Computed values

[PBE0-D3(BJ)/SMD//B3LYP-D4] Si(OH)3–NHSi(CH3)3 + H2O (aqueous Si–N cleavage, SiCN cluster model), associative route in pure H₂O, 3 explicit waters in addition to the reactants (remark: this method missed its lab check; ωB97M-V's Si-N barriers are far below those from measured etch rates): free energy of activation ΔG_act (25 °C, max. rise from reactants or any prior minimum) = 77.2 kJ/mol, log10(k_Eyring/s⁻¹) per bond at 25 °C in pure water = -0.7
[r²SCAN + Boltzmann transport] ScGe (space group Cmcm) (remark: this method missed its lab check): a-axis phonon-limited resistivity at 295 K = 61.4 uOhm cm, b-axis phonon-limited resistivity at 295 K = 32.7 uOhm cm, electron-phonon resistivity at 295 K along [001] = 11.0 uOhm cm, directionally averaged electron-phonon resistivity at 295 K = 21.8 uOhm cm
[binary-encounter-Bethe (BEB) theory on Hartree-Fock orbitals with an ωB97M-V threshold] gaseous As(tBu)Cl2, name: (tert-butyl)dichloroarsine (remark: not checked against measurements): σ_ion (total, electron impact, 10 eV) = 0.128 Å², σ_ion (total, electron impact, 12 eV) = 0.516 Å², σ_ion (total, electron impact, 15 eV) = 2.32 Å², σ_ion (total, electron impact, 20 eV) = 6.87 Å², σ_ion (total, electron impact, 30 eV) = 13.4 Å², σ_ion (total, electron impact, 50 eV) = 18.8 Å²
[hybrid DFT (HSE06)] InGaZnO4 (space group P2/m), F on O's site next to Li on Zn's site, with its cations ordered, in its lowest form at each charge (remark: the supercell may bias an open shell's anisotropy; not checked against measurements): lowest principal value of the force dipole tensor at defect charge q = +2, Fermi level at the top of the valence band (positive when it dilates the crystal) = 1.5 eV, intermediate principal value of the elastic dipole tensor (positive = expansive) for charge state +2, Fermi level at the VBM = 5.3 eV, highest principal component of the elastic dipole tensor, P_max (charge state +2, Fermi level at the valence band maximum, positive for expansion of the host) = 10.4 eV